tantalum atom replacing aluminum at the Σ3 [1-10](112) symmetric tilt grain boundary in IrAl of CsCl type, solute coverage of one atom per 0.88 nm² / PBEsol (remark: not checked against measurements) / impurity segregation energy at the most favourable site with respect to a substitutional lattice site in bulk IrAl (negative = exothermic) -0.93 eV